1. tetragonal Al₈Ru₂Ni₃Rh₃ (space group P4/mmm, no. 123), ordering with P4/mmm symmetry, 67% of pairs unlike: hybrid DFT (HSE06) (remark: doubtful: it includes the strain energy of another functional's geometry) E − E(P4/mmm order, 50% unlike pairs) 18.31 meV atom⁻¹